Crystal & Space group & System & Theory & Result \\
\hline
BaIrO2 & Cmcm & +1% equibiaxial strain in (010) & DFT-PBEsol & computed VBM–CBM gap 0.00 eV \\
CaTiPb2O6 & P4mm & +1.5% biaxial strain in the (001) plane & GLLB-SC & harmonic average of the effective mass of holes over crystal directions 0.950 m_e \\